DFT results

When Y₃Cu₂Ag₄ in C2/m is calculated with DFT-r2SCAN, the mean Bader charge (Y) is 1.67 e, the mean Bader charge (Cu) is -0.69 e and the mean Bader charge (Ag) is -0.91 e.
When Ca2Ga7Al in P-4m2 is calculated with DFT-r2SCAN, the states at the Fermi level per eV per atom of its element (Ca 3d) is 0.14, the states at the Fermi level per eV per atom of its element (Ga 4s) is 0.049, the states at the Fermi level per eV per atom of its element (Ga 4p) is 0.16 and the states at the Fermi level per eV per atom of its element (Al 3p) is 0.13.
When Sr₆TiO₈ in Fm3̄m is calculated with DFT-r2SCAN, the elastic constant (C11) is 187 GPa, the elastic constant (C12) is 52.8 GPa and the elastic constant (C44) is 57.4 GPa.
We ran r2SCAN+rVV10 on Cd₃TeS₂ in Fdd2 and found that its bulk modulus is 55 GPa.
We ran r2SCAN+rVV10 on K₂CaZnBi₂ in Ibam and found that its electrons per atom (filled shells, K 3p) is 6.0, its band centre from the valence band top (filled shells, K 3p) is -14.68 eV, its electrons per atom (filled shells, Zn 3d) is 10, its band centre from the valence band top (filled shells, Zn 3d) is -6.71 eV, its electrons per atom (filled shells, Bi 6s) is 1.8 and its band centre from the valence band top (filled shells, Bi 6s) is -9.91 eV.
When Y2MgIr in P4/mmm is calculated with DFT-r2SCAN, the absorption of a small sphere in water (400 to 700 nm) is 21 μm²/μm³ and the absorption of a small sphere in water (700 to 1350 nm) is 9.0 μm²/μm³.
We ran DFT-r2SCAN on YScMgAg in F-43m and found that its states at the Fermi level per eV per atom of its element (Y 4d) is 1.20, its states at the Fermi level per eV per atom of its element (Sc 3d) is 1.29 and its states at the Fermi level per eV per atom of its element (Ag 4d) is 0.097.
We ran DFT-r2SCAN on La₂PdAu₃Zn₄ in P4̄m2 and found that its width of hyperbolic range is 0.00 eV and its mean interband ε2 from 800 to 2500 nm is 45.
When Fr₂VAs₂ in Ibam is calculated with r2SCAN+rVV10, the sizes of spin moments (with spin-orbit coupling, V) is 1.36 μB and the sizes of spin moments (with spin-orbit coupling, As) is 0.15 μB.
We ran DFT-r2SCAN on Sc₄O₃N in Pm3̄m and found that its colour CIELAB (L*) is 95, its colour CIELAB (a*) is -3, its colour CIELAB (b*) is 11 and its colour CIELAB (C*) is 12.
We ran DFT-r2SCAN on Pd4In3Ga in R3 and found that its electrons per atom (filled shells, Ga 4s) is 1.2, its band centre from the Fermi level (filled shells, Ga 4s) is -6.42 eV, its electrons per atom (filled shells, Ga 4p) is 2.1 and its band centre from the Fermi level (filled shells, Ga 4p) is -3.47 eV.
We ran r2SCAN+rVV10 shifted to the HSE06 gap on Pb₂CdS₃ in Imm2 and found that its refractive index at long wavelengths is 3.27, its electronic permittivity is 10.7, its refractive index at 589 nm is 3.89, its birefringence at long wavelengths is 0.066, its birefringence at 589 nm is 0.105 and its onset of direct absorption at 1 per μm is 1.58 eV.
We ran r2SCAN+U on Cs₂CoU₃O₁₂ in R3̄m and found that its net magnetic moment is 0.0 μB per atom.
When C₅H₄OS₃ in P2₁/c is calculated with r2SCAN+rVV10, the mean Bader basin volume (C) is 8.8 Å³, the mean Bader basin volume (H) is 5.6 Å³, the mean Bader basin volume (O) is 17.8 Å³ and the mean Bader basin volume (S) is 24.1 Å³.
We ran r2SCAN shifted to the HSE06 gap on Na₆Mg(SO₄)₄ in P2₁/c and found that its onset of direct absorption at 1 per μm is 8.64 eV, its theoretical onset above band gap is 1.22 eV, its onset of direct absorption at 10 per μm is 9.43 eV, its direct absorption at 589 nm is 0.00 per μm and its efficiency of an ideal solar cell 0.5 μm thick by direct absorption is 0.0 %.
In the lab, Be2(BO3)(OH) (Pbca) shows a refractive index of 1.59 (hambergite, at 589 nm, mean refractive index) and a size of the birefringence of 0.072 (hambergite, single crystal, at 589 nm, natural mineral). We ran r2SCAN shifted to the HSE06 gap on hambergite (Be₂(BO₃)(OH)) and found that its refractive index at long wavelengths is 1.57, its electronic permittivity is 2.47, its refractive index at 589 nm is 1.58, its birefringence at long wavelengths is 0.055, its birefringence at 589 nm is 0.057 and its Abbe number is 93.
When Tl3Y3SnS8 in R-3m is calculated with r2SCAN+rVV10, the formation energy is -1.5 eV per atom.
When BaYAuSe₃ in Cmcm is calculated with r2SCAN+rVV10, the distance to the next valence band is 0.06 eV.
When CaAg₂Sn in Pmmn is calculated with DFT-r2SCAN, the unscreened plasma energy of free electrons is 3.11 eV, the least unscreened plasma energy over polarisations is 2.76 eV, the lowest plasmon is 11.01 eV, the plasmonic quality −ε1/ε2 at 633 nm is 0.36, the sunlight absorbed by an opaque piece is 40 % and the daylight through a 10 nm film is 21 %.
We ran DFT-r2SCAN on Ag₅Zn in P6̄2m and found that its theoretical band gap is 0.0 eV.
We ran r2SCAN+U+rVV10 shifted to the HSE06 gap on NiRe₂O₈ in C2/m and found that its onset of direct absorption at 1 per μm is 4.97 eV, its theoretical onset above band gap is 0.28 eV, its onset of direct absorption at 10 per μm is 5.20 eV, its direct absorption at 589 nm is 0.00 per μm and its efficiency of an ideal solar cell 0.5 μm thick by direct absorption is 0.0 %.
When GdYO₂Cl₂ in P4mm is calculated with DFT-r2SCAN, the volume is 17 Å³ per atom.
We ran DFT-r2SCAN on Y₂Ir₃Ge₅ in Ibam and found that its colour CIELAB (L*) is 71, its colour CIELAB (a*) is 0.00, its colour CIELAB (b*) is -1 and its colour CIELAB (C*) is 1.
When C₆H₈Cl₈N₄Pt in Pnnm is calculated with r2SCAN+rVV10, the theoretical least direct gap is 2.37 eV and the theoretical band gap with spin-orbit coupling is 2.26 eV.